Calculated properties

## antifluorite Mg2Ge in Fm-3m, Ni substituting for Mg, 1 in 32
HSE06 results
max. atomic spin moment m_s: 0.997 μ_B

## Se4 Sn1 Zn2 in P-42m, tetragonal, neutral vacant tin site, simulation box of 28 atoms
optB88-vdW results
calculated maximum bandgap in the neighbourhood of the Fermi energy: 0.683 eV
calculated ε(lowest unoccupied) − ε(highest occupied): 0.683 eV

## B19 MoRh in Pmma, orthorhombic, (001) surface plane, film thickness 9.6 Å
r²SCAN results
workfunction: 4.84 eV

## cotunnite-type MnF2, (001) surface plane, film thickness 10.3 Å
HSE06 results
remark: not the ground state; doubtful: the cells may differ in a second way, such as a distortion that only some of them made, so their differences needn't come from the stated change
surface energy σ: 0.10 J m-2

## Ca4PtBiO in I4mm, Cl substituting for O, 1 in 5
r²SCAN results
lattice constant a: 4.712 Å
c-axis lattice parameter: 16.08 Å
mean distance between the dopant and its 5 nearest neighbours: 2.669 Å
volume change per atom: 3.846 %

## Hf2Zr2SSe7 in P3m1, As substituting for Se (site 2 of 7), 1 in 28
TM results
remark: doubtful: it includes the strain energy of another functional's geometry
substitution energy: 2.14 eV

## Au2Cu, (001) film, about 11 Å thick, with Ag for the outermost Au
HSE06 results
calculated energy band gap: 0.00 eV

## Ag1 Mg1 Rb1 Te2 in I-4m2, tetragonal
GGA-PBEsol results
lowest zone-center optical phonon frequency (negative if imaginary): 47.28 cm-1

## Ge1 O6 Pb1 Te1 in P312, trigonal, (11-20) surface plane, film thickness 10.2 Å
GGA-PBEsol results
electron affinity χ: 4.89 eV

## Ag2 Al2 Sr1 in I4/mmm, tetragonal, (100) surface plane, film thickness 6.5 Å
r²SCAN results
mean density of states in a window of roughly ±0.2 eV centred on E_F: 0.439 states/eV per atom

## Mg6 S5 Se1 in C2/m, monoclinic, (010) surface plane, film thickness 5.5 Å
LDA results
remark: doubtful: it includes the strain energy of another functional's geometry
surface energy σ: 1.41 J m-2

## Cs1 F6 Mg1 Mn1 Rb1 in Pmmm, orthorhombic
mBEEF results
max. atomic spin moment m_s: 4.662 μ_B